## ScSbSe2Te (R3m), (0001) in-plane biaxial strain of +1.6%, no out-of-plane cell relaxation
PBE+D3(BJ) results
remark: doubtful: the gap is so narrow that the bands may be crossed or inverted
computed E_g: 0.06 eV

## YScSi2O7 (C2)
DFT-LDA results
remark: doubtful
hole effective mass m_h* harmonically averaged over directions: 2.365 mₑ

## Sn2GeSiO8 (Pm), biaxial ε_∥ = +3%, (001) plane
SevenNet-l3i5 (machine-learned potential) results
ΔE vs. the undeformed cell: 17.71 meV per atom
mean biaxial stress (tension positive): 8.746 GPa

## AlCu2Ni (Cmmm)
GGA-PBE results
longest Al bond length in the first coordination shell: 2.716 Å

## Sn3Zn2O8 (C2/m), at p = 1.5 GPa
GGA-PBEsol results
a: 9.793 Å
b-axis lattice constant: 6.126 Å
c lattice constant: 5.404 Å
crystal density: 6.394 g/cm3
mean NN distance: 2.024 Å
shortest Sn nearest-neighbour distance: 2.032 Å

## Janus SnSSe (P3m1)
HSE06@PBE results
computed E_g^dir: 1.977 eV

## Ag2CO3 (C2/m), at the lattice parameters of Na2CO3
GGA-PBE results
effective mass of electrons: 0.46 mₑ

## SnTi2BaO6 (P4/mmm)
MACE-MPA-0+D3(BJ) (machine-learned potential) results
incompressibility: 182 GPa